DFT results

Task: estimate the HSE06@PBE result for a nanosheet of InSbSeTe2 (biaxial in-plane strain ε = +6%).
Answer: calculated E_g (direct) 1.328 eV

Q: What does r²SCAN give for Y2Ti2O5Se2 (I4/mmm, No. 139) (under an applied pressure of 4 GPa)?
A: The calculated E_g (direct) is 0.517 eV.

Task: estimate the HSE06@PBE result for a nanosheet of ordered InTe0.5Se0.5.
Answer: calculated E_g (direct) 1.697 eV

Q: What does LDA give for Y3AlO6 (R3) (+0.8% biaxial strain in the (0001) plane)?
A: The calculated E_g (direct) is 4.397 eV.

Task: estimate the LAK result for Li2VNbO6 (P4/m).
Answer: calculated E_g (direct) 1.361 eV

Task: estimate the PBEsol result for In5AlP5As (P3m1, No. 156) (+2.4% uniaxial strain parallel to [1-100]).
Answer: calculated E_g (direct) 0.326 eV

Q: What does PBEsol give for ordered ZrGe0.5Si0.5O4 (P3m1, No. 156)?
A: The calculated E_g (direct) is 3.888 eV.

Task: estimate the LDA result for Sc3In2N5 (I4/mmm).
Answer: calculated E_g (direct) 0.476 eV